Calculated properties

The band of the Si-I stretch of I bonded to Si (mixed with the skeletal bend at SiH2 bonded to I and O; one mode per cell) at the reacting site after the step O-H* + SiH2I2 → O-SiH2I* + HI on amorphous SiO2 slab bearing 4.1 OH per square nanometer of surface (cell area 1.5 nm²) was studied in r²SCAN+rVV10 (remark: one small patch, and a learned potential made the glass; the product may have lower forms; less sure, as it couples to atoms that were held), where its contribution of the assigned motion to the band equals 71 %.

the aqueous conversion of [Bi(H3SiO4)2(H2O)3]⁺ (roughly square pyramidal, singlet, ligand bound by 2 O, protonated at O ×6) to [Bi(H3SiO4)2(H2O)4]⁺ (octahedral, singlet, ligand bound by 2 O, protonated at O ×6) (balanced by liquid water; ligand, in any protonation state: silicate) was studied in ωB97M-V/SMD//B3LYP-D4 with no outer waters (remark: not checked against measurements), where its standard Gibbs free energy change at 25 °C equals 14.7 kJ mol⁻¹.

The C_O–Sn_Hf center in monoclinic HfO2 (charge +1, spin 1/2, on the O site with 3 Hf at a mean 2.08 Å, about C1 symmetry, nucleus: Sn with 5 O at 2.06 to 2.19 Å and 1 C at 2.14 Å, part of the defect, 2.14 Å from the atom with the most spin) was studied in PBEsol on HSE06 geometries (remark: this charge is never the stable one; the isotropic part lacks core polarization), where its isotropic ¹¹⁹Sn hyperfine coupling constant A_iso equals 705 MHz and its anisotropic part (A∥ − a)/2 of the ¹¹⁹Sn hyperfine interaction equals 6.18 MHz.

Within DD-PBE0 on HSE06 geometries, the C_Si–V_Si center in 3C-SiC (3C polytype, charge -1, spin 3/2, about Cs symmetry, nucleus: C with 3 Si at 1.83 Å, 3.62 Å from the atom with the most spin) is found to have a ¹³C Fermi contact term a of 43.9 MHz, a b(¹³C) (where A∥ = a + 2b) of 15.9 MHz and a Voronoi spin population of the atom of 0.549 electrons.

a regular Al-O bond in the near-interface region of Al2O3 on the As-terminated (001) surface of In0.5Ga0.5As (1.0 Å into the amorphous Al2O3 from interface 1, the upper As-terminated (001) face of In0.5Ga0.5As against Al2O3, total charge 0, reaction: Al-O + HCl → Al-Cl + H-O) was studied in r²SCAN+rVV10 (remark: one path at one site in one model; the bonds that change differ from those named; an end point may not be fully relaxed; the path dips below its start; not checked against measurements), where its total-energy change from initial to final state equals -0.71 eV.

Within RPBE//rev-vdW-DF2, AlH3(N(CH3)3) adsorbed on Al-terminated RuAl(100) precovered with 3.1 (Cp) per nm² (surface cell area 1.61 nm²) (remark: the same calculation in rev-vdW-DF2 missed its lab check on clean surfaces) is found to have an E_ad (negative = bound) of 0.22 eV.

Within HSE06 ΔSCF on r²SCAN geometries, an In atom (neighbours O at 2.04, 2.15, 2.17, 2.21 and 2.27 Å; nearest metal Ga at 2.97 Å; 2.4 Å from the defect) at an O vacancy (charge +2; the missing O was bonded to 2 In and 1 Ga; nearest metals In at 2.3 Å, Ga at 2.3 Å, In at 2.4 Å, Ga at 3.2 Å and In at 3.4 Å) in a-InGaO (In:Ga = 3:1) (remark: not checked against measurements; a learned potential made the glass; includes a lasting rearrangement of the glass; without the cell's charged background, about 0.2 eV higher per unit of positive charge) is found to have a ΔBE(In 3d) relative to the In mean in the defect-free film of 0.67 eV.

Within RPBE, an ordered alloy with In substituting for 1 of 4 Ga atoms in GaN (P63mc) (B4 (wurtzite) lattice, electrically neutral P3m1 cell of Ga3InN4, layered ordering with all-In (0001) planes, [-12-10] shear deformation on (10-10), all other stresses held at zero) is found to have a true shear stress τ at γ = 1.4% of 1.16 GPa, a true shear stress τ at γ = 3.5% of 2.89 GPa, a true shear stress τ at γ = 7% of 5.65 GPa, a true shear stress τ at γ = 10.5% of 8.17 GPa, a true shear stress τ at γ = 14% of 10.4 GPa and a true shear stress τ at γ = 17.5% of 12.1 GPa.

A surface Cu atom (bonded to 9 Cu, and to C of the adsorbate; 0.1 Å above the adsorbate-free surface's top heavy atom; one of 5 alike) beside the adsorbed product of the step ZnEt* → Zn* + Et* (earlier: ZnEt2 dissociates at its bond to Et) on adsorbate-free Cu(111) (coverage = 1.14/nm2) was studied in PBEsol ΔSCF on r²SCAN+rVV10 geometries (remark: its lab check passed, but had no case like this; the product may have lower forms), where its E_B(Cu 2p3/2) (E_F = 0, calibrated to one experimental line) equals 932.66 eV and its Cu 2p3/2 relative binding energy (substrate line set to zero) equals -0.15 eV.

Zn_Si near the a-SiO2/a-InGaZnO4 interface (0.5 Å deep in the a-SiO2 layer measured from interface 2, bonded to 4 O) was studied in r2SCAN meta-GGA (remark: one site in one model; includes a wider rearrangement of the stack; involves a charge at which the stack's own anions bond to each other; not converged with the cell's size; the same calculation in HSE06 missed its lab check), where its effective U for charge state -1 equals 0.48 eV.

Within RPBE on rescaled r²SCAN geometries, a free-standing 3.1 nm thick (0001) film of Pd2Al3 (P-3m1) (30 atomic layers, both faces Al-terminated and cut 1.02 Å above the next Pd layer) is found to have a density of states at the Fermi level of 0.269 states/(eV atom).

Within r2SCAN meta-GGA, an In atom (neighbours O at 2.15, 2.18, 2.20 and 2.21 Å; H at 1.74 Å; nearest metal Zn at 3.00 Å; 1.74 Å from the defect) at an O vacancy holding two H (charge 0; as two H on metals; the missing O was bonded to 4 In; nearest metals In at 2.2 Å, In at 2.3 Å, In at 2.4 Å, In at 2.8 Å and Zn at 3.0 Å) in amorphous indium gallium zinc oxide with an atomic ratio of In:Ga:Zn = 2:1:3 (remark: such values missed their lab check, which had only other elements; a learned potential made the glass) is found to have a C_Q (e²qQ/h) of ¹¹⁵In of -286 MHz and a quadrupole asymmetry parameter η of 0.81.